DFT results

With hybrid DFT (HSE06), we obtain for ordered NaSr0.5Ca0.5Sb (space group P-4m2) (2 + 2 superlattice) a mass per unit volume of 3.276 g/cc, a mean distance to the closest neighbouring atom of 3.239 Å, a lattice parameter a of 5.308 Å, a length of lattice vector c of 15.01 Å, a Ca–neighbour distance averaged over the 4 closest atoms of 3.215 Å and a Sr–neighbour distance averaged over the 4 closest atoms of 3.287 Å.

Calculations on AgAu (space group P4/nmm) (2 + 2 superlattice) with DFT (r2SCAN) yield a mass per unit volume of 14.36 g/cc.

Calculations on KInAs (space group C2/m) with hybrid DFT (HSE06) yield a mass per unit volume of 4.041 g/cc, a mean distance to the closest neighbouring atom of 2.920 Å, a lattice parameter a of 11.15 Å, a unit-cell parameter b of 4.344 Å, a length of lattice vector c of 7.902 Å and a cell angle beta (conventional cell) of 100.7 degrees.

Calculations on BaCoRhAsP (space group C222) (2 + 2 superlattice) with DFT (r2SCAN) yield a mass per unit volume of 6.859 g/cc, a mean distance to the closest neighbouring atom of 2.515 Å, a lattice parameter a of 5.516 Å, a unit-cell parameter b of 12.89 Å, a length of lattice vector c of 11.03 Å and a P–neighbour distance averaged over the 4 closest atoms of 2.277 Å.

When CoSi (B20, P213) is measured, the density is 6.5 g/cm³. With DFT (r2SCAN), we obtain for CoSi (space group Pnma) a mass per unit volume of 6.368 g/cc, a mean distance to the closest neighbouring atom of 2.264 Å, a lattice parameter a of 5.247 Å, a unit-cell parameter b of 2.893 Å, a length of lattice vector c of 5.981 Å and a Co–neighbour distance averaged over the 10 closest atoms of 2.480 Å.

With DFT (r2SCAN), we obtain for L12 NbCo3 (space group Pm-3m) a mass per unit volume of 9.596 g/cc, a mean distance to the closest neighbouring atom of 2.546 Å, a lattice parameter a of 3.600 Å and a Nb–neighbour distance averaged over the 12 closest atoms of 2.546 Å.

Calculations on AgGaSeS (space group Pmm2) (1 + 1 superlattice) with hybrid DFT (HSE06) yield a mass per unit volume of 5.135 g/cc, a mean distance to the closest neighbouring atom of 2.404 Å, a lattice parameter a of 3.803 Å, a unit-cell parameter b of 3.927 Å, a length of lattice vector c of 6.250 Å and a Se–neighbour distance averaged over the 4 closest atoms of 2.546 Å.

In experiments on LaOs2 (Fd-3m), a = 7.737 Å (C15). Calculations on C15 LaOs2 (space group Fd-3m) with DFT (PBEsol) yield a mass per unit volume of 15.35 g/cc, a mean distance to the closest neighbouring atom of 2.864 Å, a lattice parameter a of 7.660 Å and a La–neighbour distance averaged over the 16 closest atoms of 3.211 Å.

Calculations on Cu3Ni3Li2 (space group R-3m) (1 + 1 superlattice) with DFT (r2SCAN) yield a mass per unit volume of 7.205 g/cc, a mean distance to the closest neighbouring atom of 2.491 Å, a lattice parameter a of 4.982 Å, a length of lattice vector c of 12.24 Å, a Cu–neighbour distance averaged over the 12 closest atoms of 2.494 Å and a Ni–neighbour distance averaged over the 12 closest atoms of 2.494 Å.

Calculations on IrRuO4 (space group P21) (2 + 2 superlattice) with DFT (r2SCAN) yield a mass per unit volume of 10.26 g/cc, a mean distance to the closest neighbouring atom of 1.986 Å, a lattice parameter a of 6.889 Å, a unit-cell parameter b of 4.872 Å, a length of lattice vector c of 6.895 Å and a cell angle beta (conventional cell) of 90.02 degrees.

Calculations on ordered Cd0.5Hg0.5S (space group R-3m) with DFT (r2SCAN) yield a mass per unit volume of 7.557 g/cc, a mean distance to the closest neighbouring atom of 2.737 Å, a lattice parameter a of 3.885 Å, a length of lattice vector c of 19.02 Å and a S–neighbour distance averaged over the 6 closest atoms of 2.747 Å.

Calculations on CdZn5Se3S3 (space group R3) (1 + 1 superlattice) with DFT (r2SCAN) yield a mass per unit volume of 4.849 g/cc, a mean distance to the closest neighbouring atom of 2.387 Å, a lattice parameter a of 6.852 Å, a length of lattice vector c of 19.51 Å, a S–neighbour distance averaged over the 4 closest atoms of 2.393 Å and a Se–neighbour distance averaged over the 4 closest atoms of 2.472 Å.

Calculations on A15 Ta3Pt with DFT (r2SCAN) yield a mass per unit volume of 17.74 g/cc, a mean distance to the closest neighbouring atom of 2.661 Å, a lattice parameter a of 5.169 Å and a Ta–neighbour distance averaged over the 14 closest atoms of 3.004 Å.

With DFT (r2SCAN), we obtain for Cs3Rb3TeSe5 (space group P31m) (1 + 1 superlattice) a mass per unit volume of 3.704 g/cc, a mean distance to the closest neighbouring atom of 3.047 Å, a lattice parameter a of 9.870 Å, a length of lattice vector c of 6.258 Å, a Rb–neighbour distance averaged over the 6 closest atoms of 3.725 Å and a Cs–neighbour distance averaged over the 6 closest atoms of 3.598 Å.

Calculations on Sr4Pt2AuZn (space group P-6m2) with DFT (r2SCAN) yield a mass per unit volume of 6.042 g/cc, a mean distance to the closest neighbouring atom of 2.934 Å, a lattice parameter a of 4.541 Å, a length of lattice vector c of 15.44 Å and a Sr–neighbour distance averaged over the 6 closest atoms of 3.245 Å.

With hybrid DFT (HSE06), we obtain for Ag2ScAlO4 (space group P2/m) (1 + 1 superlattice) a mass per unit volume of 5.886 g/cc, a mean distance to the closest neighbouring atom of 1.990 Å, a lattice parameter a of 5.302 Å, a unit-cell parameter b of 3.053 Å, a length of lattice vector c of 6.389 Å and a cell angle beta (conventional cell) of 106.4 degrees.

With DFT (r2SCAN), we obtain for TaNbGaC (space group Pc) (2 + 2 superlattice) a mass per unit volume of 10.32 g/cc, a mean distance to the closest neighbouring atom of 2.333 Å, a lattice parameter a of 7.085 Å, a unit-cell parameter b of 6.207 Å, a length of lattice vector c of 5.379 Å and a cell angle beta (conventional cell) of 104.7 degrees.

With DFT (r2SCAN), we obtain for ordered Ti3Te0.5S0.5 (space group Amm2) (1 + 1 superlattice) a mass per unit volume of 5.531 g/cc, a mean distance to the closest neighbouring atom of 2.582 Å, a lattice parameter a of 8.062 Å, a unit-cell parameter b of 3.436 Å, a length of lattice vector c of 9.685 Å and a S–neighbour distance averaged over the 9 closest atoms of 2.576 Å.

With DFT (r2SCAN), we obtain for LiScS2 (space group P3m1) a mass per unit volume of 2.640 g/cc, a mean distance to the closest neighbouring atom of 2.596 Å, a lattice parameter a of 3.680 Å, a length of lattice vector c of 12.45 Å and a Li–neighbour distance averaged over the 6 closest atoms of 2.687 Å.

Calculations on ScSe2 (space group P4/nmm) with DFT (r2SCAN) yield a mass per unit volume of 5.500 g/cc, a mean distance to the closest neighbouring atom of 2.791 Å, a lattice parameter a of 3.937 Å, a length of lattice vector c of 7.905 Å and a Sc–neighbour distance averaged over the 9 closest atoms of 2.895 Å.

Calculations on Hf6MnInBi (space group P-6) with DFT (r2SCAN) yield a mass per unit volume of 12.70 g/cc, a mean distance to the closest neighbouring atom of 2.815 Å, a lattice parameter a of 7.890 Å, a length of lattice vector c of 3.516 Å and a Hf–neighbour distance averaged over the 2 closest atoms of 2.794 Å.

With DFT (r2SCAN), we obtain for MgAgHf2Zr2Pd2 (space group P4mm) (3 + 3 superlattice) a mass per unit volume of 9.446 g/cc, a mean distance to the closest neighbouring atom of 2.853 Å, a lattice parameter a of 3.332 Å, a length of lattice vector c of 42.02 Å, a Mg–neighbour distance averaged over the 13 closest atoms of 3.111 Å and an Ag–neighbour distance averaged over the 13 closest atoms of 3.038 Å.

Calculations on ZnCdTaN3 (space group Cm) (1 + 1 superlattice) with DFT (r2SCAN) yield a mass per unit volume of 7.902 g/cc, a mean distance to the closest neighbouring atom of 1.996 Å, a lattice parameter a of 5.921 Å, a unit-cell parameter b of 10.15 Å, a length of lattice vector c of 5.607 Å and a cell angle beta (conventional cell) of 90.23 degrees.

Calculations on Ti6AlSn (space group P-6m2) (1 + 1 superlattice) with DFT (r2SCAN) yield a mass per unit volume of 5.210 g/cc, a mean distance to the closest neighbouring atom of 2.880 Å, a lattice parameter a of 5.824 Å, a length of lattice vector c of 4.697 Å, a Sn–neighbour distance averaged over the 12 closest atoms of 2.901 Å and an Al–neighbour distance averaged over the 12 closest atoms of 2.893 Å.